First-principles data

We ran DFT (PBEsol) on Ti2VSi2 (P4/mbm, no. 127) and found that its phonon resistivity ρ_ph perpendicular to c at T = 300 K is 23.67 μΩ-cm, its c-axis ρ_e-ph at 300 K is 23.54 μΩ-cm, its electron-phonon coupling constant λ is 0.234 and its electronic mean free path at T = 300 K is 7.974 nm.
We ran DFT (PBEsol) on TiSiC2 (P63mc, no. 186) (remark: doubtful) and found that its mean clamped-ion dielectric constant is 15.07 and its long-wavelength index of refraction (isotropic average) is 3.882.
We ran DFT (PBEsol) on IrRh (P4/mmm, no. 123) and found that its phonon resistivity ρ_ph perpendicular to c at T = 300 K is 4.859 μΩ-cm, its c-axis ρ_e-ph at 300 K is 4.940 μΩ-cm, its electron-phonon coupling constant λ is 0.396 and its electronic mean free path at T = 300 K is 7.939 nm.
We ran rVV10 on Al2Cl2I3Br (P1, no. 1) and found that its m_h* (harmonic average over directions) is 1.508 m₀, its Hill shear modulus is 8.72 GPa, its Young's modulus (Voigt–Reuss–Hill average) is 22.58 GPa, its maximum zone-centre vibrational frequency of the computational cell is 345.6 cm⁻¹, its excess enthalpy over a mechanical mixture of P1 AlClBr2 and P1 AlClI2 is 8.853 meV per atom and its Poisson's ratio (Voigt–Reuss–Hill average) is 0.295.
We ran MACE-MPA-0 (machine-learned potential) on Sc4GaB3O12 (P-1, no. 2) (remark: without LO-TO splitting) and found that its highest-frequency Γ mode without LO–TO splitting is 1872 cm⁻¹.
We ran AM05 on TiNi2Si2 (Fmmm, no. 69) and found that its mean atomic volume is 12.6 Å³/atom.
We ran PET-OMat-S+D3(BJ) (machine-learned potential) on Zn7Se5Te2 (R3m, no. 160) and found that its bulk modulus K is 57 GPa.
We ran DFT (PBEsol) on Ba4Au4BiSb3 (P-43m, no. 215) and found that its mean atomic volume is 31.2 Å³/atom.